Computed values

| Formula | Symmetry | Case | Theory | Remark | Result |
|---|---|---|---|---|---|
| MgSbSe<sub>3</sub> | No. 148 | - | HSE06 | - | calculated direct band gap 1.940 eV |
| TiW3 | C2/m | (100) surface, 8.9 Å film | PBEsol | - | vacuum work function 4.84 eV |
| L10 NiFe | P4/mmm | neutral Ni vacancy, 32-atom cell | PBEsol | - | N(E) within ~0.4 eV of E<sub>F</sub> 0.861 states/eV per atom; spin polarization near the Fermi level -30.39 %; cell spin magnetic moment 50.52 μ_B; maximum site-projected spin moment 2.592 μ_B |
| Ni3Sn | Pmmn | - | LDA | doubtful | N(E) within ~0.2 eV of E<sub>F</sub> 0.611 states/eV per atom |